When Ta2Fe3Ga [P63/mmc] is calculated with r2SCAN meta-GGA, the magnetic moment is 0.00 μB per atom. We ran r2SCAN meta-GGA on MnNOSi [Pca21, orthorhombic] and found that its magnetic moment is 0.00 μB per atom. When Co4Hf3Zn [R-3m, rhombohedral] is calculated with r2SCAN meta-GGA, the magnetic moment is 0.27 μB per atom. When ZnCr2GeO6 [R3] is calculated with r2SCAN+U, the magnetic moment is 0.60 μB per atom. When K4NpO12Pu3 [C2/m, monoclinic] is calculated with r2SCAN meta-GGA, the magnetic moment is 0.45 μB per atom. When Fe7Ni [Im-3m, cubic] is calculated with r2SCAN meta-GGA, the magnetic moment is 2.46 μB per atom. We ran r2SCAN+rVV10 on MoNbTe4 [Pm, monoclinic] and found that its magnetic moment is 0.00 μB per atom. When Cu3IrLa4 [Pmm2, orthorhombic] is calculated with r2SCAN meta-GGA, the magnetic moment is 0.05 μB per atom. We ran r2SCAN+U on GeIn2NiO6 [R3, rhombohedral] and found that its magnetic moment is 0.00 μB per atom. When FeLi4MnO6 [C2, monoclinic] is calculated with r2SCAN+U, the magnetic moment is 0.00 μB per atom. When Ga2Ni3V [P4/mmm, tetragonal] is calculated with r2SCAN meta-GGA, the magnetic moment is 0.00 μB per atom. We ran r2SCAN meta-GGA on FeSi2V5 [P-4m2, tetragonal] and found that its magnetic moment is 0.00 μB per atom. We ran r2SCAN meta-GGA on Sc6MnGa5 [Immm] and found that its magnetic moment is 0.19 μB per atom. When AuI6Na2Te [P1, triclinic] is calculated with r2SCAN+rVV10, the magnetic moment is 0.00 μB per atom. We ran r2SCAN+U on BaLa2NiO5 [Immm, orthorhombic] and found that its magnetic moment is 0.00 μB per atom. We ran r2SCAN meta-GGA on CrRu5V6 [Immm, orthorhombic] and found that its magnetic moment is 0.26 μB per atom.